Q: What does r2SCAN+D3(BJ) give for an Au dopant on a Si site in orthorhombic MgSiN₂ (12.5% Au-doped)?
A: The total spin magnetic moment of the cell is 3 μB and the max. atomic spin moment m_s is 0.745 μB.